r2SCAN+rVV10 predicts that the removal of one surface atom as H2O(g) on initially bare rutile TiO2(110) surface at HF coverage of 5.2 nm⁻² (A = 1.15 nm² per surface cell) (remark: not checked against measurements; a rebuilt layer, which a real surface needn't reach; an upper bound; sensitive to the slab's thickness) has a lowest removal energy found among the sites, with any ligands supplied by the surface of 1.22 eV.
RPBE//r2SCAN+rVV10 gives the removal of one surface atom as SiH4(g) on rearranged form of bare C54-TiSi2(001), after adsorbing 5.1 H per nm² (A = 1.57 nm² per surface cell) (remark: not checked against measurements; an upper bound) a lowest removal energy found among the sites, with any ligands supplied by the surface of 0.64 eV.